With HLE16, we obtain for a substitutional silicon impurity at the antimony site (Si_Sb) in SbAsTe3 in C2/m (1 of 6 replaced) a calculated energy gap between occupied and unoccupied states of 0.000 eV.
Calculations on Sn substituting for In (next to 2 P and 2 Sb) in In4PAsSb2 in P-4m2 (1 in 16) with DFT-HSE06 yield a calculated energy gap between occupied and unoccupied states of 0.000 eV.
Calculations on Sn substituting for Ga (next to 4 As) in In2GaAs2Sb in Pmm2 (1 in 4) with DFT-HSE06 yield a calculated energy gap between occupied and unoccupied states of 0.000 eV.
Calculations on ordered In0.5Ga0.5Se0.5Te0.5 in P3m1 with rVV10 yield a calculated energy gap between occupied and unoccupied states of 0.064 eV.
With DFT-HSE06, we obtain for Sb substituting for Zn (site 2 of 2) in ZnAs2 in P21/c (1 in 8) a calculated energy gap between occupied and unoccupied states of 0.000 eV.
With mBJ, we obtain for a substitutional cadmium impurity at the gallium site (Cd_Ga) in GaAl3N3P in Pm (1 of 4 replaced) a calculated energy gap between occupied and unoccupied states of 0.000 eV.
With N12, we obtain for Mn2Sn3O8 in C2/m a calculated energy gap between occupied and unoccupied states of 0.156 eV.
Calculations on a substitutional silver impurity at the lithium site (Ag_Li) (site 1 of 3) in Li3NpO4 in Fmmm (1 of 12 replaced) with DFT-HSE06 yield a calculated energy gap between occupied and unoccupied states of 2.879 eV, a total spin moment per cell of 8 μ_B and a largest local magnetic moment (spin contribution) of 1.732 μ_B.
Calculations on As substituting for N (site 1 of 5) in Ga7AlN5P3 in Pm (1 in 10) with r2SCANh+SOC (remark: doubtful) yield a calculated energy gap between occupied and unoccupied states of 0.191 eV.
Calculations on Sn3Si5Ge8 in Pm with vdW-DF2 yield a calculated energy gap between occupied and unoccupied states of 0.000 eV.
With HISS, we obtain for a neutral lithium antisite on the bromine site (Li_Br) in Li2PdBr6 in P-31m (27-atom supercell) a calculated energy gap between occupied and unoccupied states of 1.741 eV.
With SCAN+rVV10, we obtain for N substituting for O (2-fold site) in Ag3AsO4 in P-1 (1 in 16) a calculated energy gap between occupied and unoccupied states of 0.000 eV.
With DFT-HSE06, we obtain for a neutral silicon vacancy (V_Si) (site 3 of 4) in GeSi2 in P2_1/m (48-atom supercell) a calculated energy gap between occupied and unoccupied states of 0.000 eV.
Calculations on a substitutional silicon impurity at the antimony site (Si_Sb) (site 3 of 5) in In3Ga3PSb5 in Pm (20% Si substitution) with MS2 yield a calculated energy gap between occupied and unoccupied states of 0.000 eV.
Calculations on a substitutional vanadium impurity at the germanium site in alpha-PbO2-type germanium dioxide (1 of 8 replaced) with GW (G0W0@r2SCAN) yield a calculated energy gap between occupied and unoccupied states of 1.954 eV.
Calculations on a substitutional antimony impurity at the selenium site (Sb_Se) (next to 3 Cd and 1 Hg) in Cd4Hg3S5Se2 in Cm (1 of 6 replaced) with DFT-HSE06 yield a calculated energy gap between occupied and unoccupied states of 0.000 eV.
With rVV10, we obtain for a substitutional lead impurity at the bismuth site (Pb_Bi) (next to 3 Bi and 3 Se) in SnBiSe in P3m1 (1 of 8 replaced) a calculated energy gap between occupied and unoccupied states of 0.000 eV.
With r2SCAN+D3(BJ)-ATM, we obtain for a neutral Sb-on-P antisite (site 6 of 6) in In6AlP6Sb in R3m (42-atom cell) a calculated energy gap between occupied and unoccupied states of 0.000 eV.
With DFT-PBEsol, we obtain for a substitutional lead impurity at the tin site (Pb_Sn) in CdSnPSb in P1 (1 of 10 replaced) a calculated energy gap between occupied and unoccupied states of 0.028 eV.
Calculations on a neutral antimony vacancy (V_Sb) (site 3 of 3) in InGa5P3Sb3 in P1 (24-atom supercell) with DFT-PBEsol yield a calculated energy gap between occupied and unoccupied states of 0.000 eV.
With DFT-HSE06, we obtain for neutral interstitial niobium (Nb_i) in ordered Ta0.25Nb0.75As0.125P0.875 in Pm (32-atom supercell) a calculated energy gap between occupied and unoccupied states of 0.000 eV.
Calculations on a substitutional bismuth impurity at the tin site (Bi_Sn) in lead metastannate in R-3 (1 of 8 replaced) with RS-DDH yield a calculated energy gap between occupied and unoccupied states of 1.842 eV, a total spin moment per cell of 1 μ_B and a largest local magnetic moment (spin contribution) of 0.169 μ_B.
With DFT-r2SCAN, we obtain for a substitutional gallium impurity at the magnesium site (Ga_Mg) in MgPb3S4 in C2/m (1 of 6 replaced) a calculated energy gap between occupied and unoccupied states of 0.000 eV.
Calculations on a substitutional rhodium impurity at the copper site (Rh_Cu) in stannite Cu2ZnSiTe4 in I-42m (1 of 10 replaced) with DFT-r2SCAN yield a calculated energy gap between occupied and unoccupied states of 0.000 eV.